Computed values

r2SCAN+SOC predicts that the Ti3TaIn2 (110) surface (P4/mmm, No. 123) (film 4.6 angstroms in thickness) has a N(E) within ~0.2 eV of E_F of 1.401 states/eV per atom.
HSE06 predicts that the V2CoNi2Si4 (100) surface (I4mm, No. 107) (film 3.8 angstroms in thickness) has a N(E) within ~0.2 eV of E_F of 0.350 states/eV per atom.
HISS gives a (11-20) film of ScInAl (about 14 Å thick, with Ga for the outermost Al) a N(E) within ~0.2 eV of E_F of 0.349 states/eV per atom.
N12 predicts that the Mg4ZnSn3 (110) surface (P4/mmm, No. 123) (film 11.3 angstroms in thickness) has a N(E) within ~0.2 eV of E_F of 0.404 states/eV per atom.
HISS gives the Rh2Ga5 (001) surface (C2/c, No. 15) (film 10.7 angstroms in thickness) a N(E) within ~0.2 eV of E_F of 0.223 states/eV per atom.
r²SCAN gives the Au3Cu (10-11) surface (P6_3/mmc, No. 194) (film 10.1 angstroms in thickness) a N(E) within ~0.2 eV of E_F of 0.261 states/eV per atom.
HSE06 gives SrMgLaIn (P4mm, No. 99) a N(E) within ~0.2 eV of E_F of 0.547 states/eV per atom and a ⟨v_F⟩ of 3.998 10⁵ m/s.
vdW-DF3-opt1 gives a (100) film of Au3CuIn (approximately 8 Å thick, indexed in the ordered unit cell, with Sn on the outermost In sites) a N(E) within ~0.2 eV of E_F of 0.412 states/eV per atom.
TASK gives ScSi (Pnma) a N(E) within ~0.2 eV of E_F of 0.419 states/eV per atom.
HSE06 predicts that the (110) surface of InNiSb (F-43m) (10.9 Å film) has a N(E) within ~0.2 eV of E_F of 0.243 states/eV per atom.
BEEF-vdW gives LuCuAl (P-62m, No. 189) (remark: doubtful) a N(E) within ~0.2 eV of E_F of 0.455 states/eV per atom.
r2SCAN+D4 predicts that InBi3Te4 (I4/mmm) has a N(E) within ~0.2 eV of E_F of 0.494 states/eV per atom.